Q: What does SevenNet-l3i5 (machine-learned potential) give for Se substituting for Br in Cs2PdI2Br4 [I4/mmm] (1 in 16)?
A: The substitution energy is 1.0 eV.

Q: What does OFR2 give for a lead-on-nickel substitution (Pb$_{Ni}$) in ilmenite NiTiO$_{3}$ [R-3] (substituted fraction x = 1/8) (remark: not the ground state)?
A: The calculated max. energy gap near E$_{F}$ is 1.256 eV and the calculated energy gap between occupied and unoccupied states is 1.256 eV.

Task: estimate the r2SCAN result for a neutral H interstitial in Y6RuO12 [R-3] (38-atom cell, from the pure elements).
Answer: formation energy E$_{f}$ -1.6 eV

Q: What does GAM give for a zinc-on-nickel substitution (Zn$_{Ni}$) in orthorhombic NiCuGa$_{4}$ [Fmmm] (substituted fraction x = 1/4)?
A: The density of electronic states g(E) within roughly 0.4 eV on either side of the Fermi level is 0.385 states/eV per atom.

Task: estimate the PET-OMat-S (machine-learned potential) result for CoAl [P213].
Answer: G$_{VRH}$ 70.11 GPa, VRH Young's modulus 183.3 GPa, elastic tensor component C$_{11}$ 265.8 GPa, elastic tensor component C$_{12}$ 104.5 GPa, elastic tensor component C$_{44}$ 63.84 GPa and Poisson's ratio from the Hill-averaged bulk and shear moduli 0.307
Experimentally, CoAl (B2, Pm-3m) has a Young's modulus of 294 GPa.

Q: What does HSE06 give for the (001) surface of AuCu3In [Imma] (6.4 Å film)?
A: The E$_{vac}$ − E$_{F}$ is 4.1 eV.

Task: estimate the HSEsol result for a (110) film of La2AsSb (about 9 Å thick ({100} on the underlying cubic axes)) (remark: doubtful: this k-mesh is coarse for a metal).
Answer: E$_{vac}$ − E$_{F}$ 3.9 eV

Task: estimate the HSE06+D3(BJ) result for a titanium-on-bismuth substitution (Ti$_{Bi}$) in α-Bi$_{2}$Se$_{3}$ (substituted fraction x = 1/14).
Answer: calculated energy gap between occupied and unoccupied states 0.686 eV, M$_{tot}$ per cell 1 μB and highest spin magnetic moment among all atomic sites 0.923 μB

Q: What does r2SCAN give for Ti4VIr3 [I4/mmm]?
A: The volume is 15 Å³ per atom.

Task: estimate the r2SCAN result for tetragonal ordered NiZr$_{0.625}$Ti$_{0.375}$ [I4/mmm] (remark: doubtful: the cells may be in different spin or electronic states, so their differences needn't come from the stated change).
Answer: density of electronic states g(E) within roughly 0.4 eV on either side of the Fermi level 1.062 states/eV per atom and ΔE$_{mix}$ vs. I4/mmm NiTi and I4/mmm NiZr 24.52 meV per atom

Q: What does PBEsol give for a gallium-on-silicon substitution (Ga$_{Si}$) (next to 4 Hf and 4 Si) in monoclinic HfSi$_{2}$ [C2/c] (substituted fraction x = 1/20)?
A: The substitution energy is 0.0 eV.

Task: estimate the SevenNet-0 (machine-learned potential) result for tetragonal NaLiSeO$_{4}$ [I-4].
Answer: G$_{VRH}$ 11.14 GPa, VRH Young's modulus 29.85 GPa, elastic tensor component C$_{11}$ 45.83 GPa, elastic tensor component C$_{12}$ 22.87 GPa, elastic tensor component C$_{13}$ 26.15 GPa and elastic tensor component C$_{33}$ 37.92 GPa

Task: estimate the HSE06 result for SnAg$_{2}$BeS$_{4}$ (100) [#82] (11.3 Å thick).
Answer: mean distance to the closest neighbouring atom 2.217 Å, height difference between the highest and lowest nuclei in the film 11.89 Å and shortest interatomic distance 1.982 Å

Task: estimate the r2SCAN result for the (100) tetragonal Pd$_{4}$Au$_{3}$Sn surface [I4/mmm] (film thickness 6.3 Å).
Answer: E$_{surf}$ 1.2 J m-2

Task: estimate the r2SCAN result for monoclinic Cs$_{4}$LiNi$_{5}$S$_{8}$ [Pm] (dopants on nearby sites) (remark: doubtful: the moment doesn't fit the electron count, so bands are partly filled on this k-mesh).
Answer: M$_{tot}$ per cell 1.84 μB and highest spin magnetic moment among all atomic sites 0.547 μB

Q: What does r2SCAN give for trigonal BaSrNiF$_{6}$ [P3m1] (remark: doubtful: the cell and its end members may not have kept one structure)?
A: The ΔE$_{mix}$ vs. P-3m1 Ba$_{2}$NiF$_{6}$ and P-3m1 Sr$_{2}$NiF$_{6}$ is 14.84 meV per atom.

Task: estimate the HSE06 result for orthorhombic ordered PtGe$_{0.5}$Sn$_{0.5}$ [Pmmn].
Answer: density of electronic states g(E) within roughly 0.4 eV on either side of the Fermi level 0.306 states/eV per atom

Task: estimate the r2SCAN result for the (010) monoclinic HgSn$_{3}$SbAs surface [P2$_{1}$/m] (film thickness 4.1 Å).
Answer: E$_{surf}$ 0.3 J m-2

Task: estimate the r2SCAN result for a neutral vacant indium site (Va$_{In}$) in tetragonal Mg$_{2}$TiRh$_{4}$In [P4/mmm] (32-atom supercell, referenced to the pure elements).
Answer: formation energy E$_{f}$ 3.9 eV

Task: estimate the HSE06 result for the (001) monoclinic Mg$_{2}$Au$_{3}$Ag$_{4}$ surface [C2/m] (film thickness 8.1 Å).
Answer: E$_{vac}$ − E$_{F}$ 4.6 eV

Q: What does PBEsol give for a neutral vacant hafnium site (Va$_{Hf}$) (site 3 of 3) in orthorhombic Hf$_{5}$Ru$_{6}$Sn [Immm] (24-atom supercell, referenced to the pure elements)?
A: The formation energy E$_{f}$ is 5.1 eV.

Task: estimate the DD-PBE0 result for a lead-on-antimony substitution (Pb$_{Sb}$) in trigonal CsCaSbCl$_{6}$ [P312] (16.7% Pb-doped) (remark: doubtful: the k-mesh, or the interpolation on it, may be too coarse).
Answer: calculated max. energy gap near E$_{F}$ 4.361 eV and calculated energy gap between occupied and unoccupied states 1.018 eV

Task: estimate the PET-OMAD-S (machine-learned potential) result for trigonal CsYCdBr$_{6}$ [P312].
Answer: E$_{form}$ -1.7 eV per atom

Q: What does HSE06 give for the (101) tetragonal Mg$_{2}$La$_{3}$In surface [P4/mmm] (film thickness 14.8 Å)?
A: The density of electronic states g(E) within roughly 0.2 eV on either side of the Fermi level is 0.807 states/eV per atom.